Calculated properties

Calculations on triclinic As4S7 in P-1, no. 2 with a learned potential, which relaxed it where DFT didn't yield a volume, as a learned potential alone relaxes it of 26.17 Å³ per atom, a formation energy, as a learned potential alone relaxes it of -0.044 eV per atom and an energy above rivals, as a learned potential alone relaxes it of 123 meV per atom.

With a learned potential, which relaxed it where DFT didn't, we obtain for Li2BeBr4 in P-3m1 a volume, as a learned potential alone relaxes it of 22.22 Å³ per atom, a formation energy, as a learned potential alone relaxes it of -1.506 eV per atom and an energy above rivals, as a learned potential alone relaxes it of 47 meV per atom.

With the learned potential PET-MAD, at its own relaxed structure and not DFT's, we obtain for rhombohedral In3NaPd2 in R-3m, no. 166 a volume, as a learned potential alone relaxes it of 23.37 Å³ per atom, a formation energy, as a learned potential alone relaxes it of -0.381 eV per atom and an energy above rivals, as a learned potential alone relaxes it of 118 meV per atom.

With a learned potential, which relaxed it where DFT didn't, we obtain for orthorhombic Ba2O8TiZr2 in Cmm2, no. 35 a volume, as a learned potential alone relaxes it of 13.69 Å³ per atom, a formation energy, as a learned potential alone relaxes it of -3.551 eV per atom and an energy above rivals, as a learned potential alone relaxes it of 71 meV per atom.

Calculations on orthorhombic PSiTi in Pnma, no. 62 with the learned potential PET-MAD, at its own relaxed structure and not DFT's yield a volume, as a learned potential alone relaxes it of 14.52 Å³ per atom, a formation energy, as a learned potential alone relaxes it of -0.745 eV per atom and an energy above rivals, as a learned potential alone relaxes it of 134 meV per atom.

Calculations on monoclinic KPb2S3Tl in C2/m, no. 12 with a learned potential, which relaxed it where DFT didn't yield a volume, as a learned potential alone relaxes it of 30.32 Å³ per atom, a formation energy, as a learned potential alone relaxes it of -0.611 eV per atom and an energy above rivals, as a learned potential alone relaxes it of 29 meV per atom.

Calculations on monoclinic AuTe2Y in C2/m, no. 12 with a learned potential, which relaxed it where DFT didn't yield a volume, as a learned potential alone relaxes it of 29.58 Å³ per atom, a formation energy, as a learned potential alone relaxes it of -0.923 eV per atom and an energy above rivals, as a learned potential alone relaxes it of 138 meV per atom.

With a learned potential, which relaxed it where DFT didn't, we obtain for orthorhombic As2K2Pt in Cmmm, no. 65 a volume, as a learned potential alone relaxes it of 26.77 Å³ per atom, a formation energy, as a learned potential alone relaxes it of -0.440 eV per atom and an energy above rivals, as a learned potential alone relaxes it of 83 meV per atom.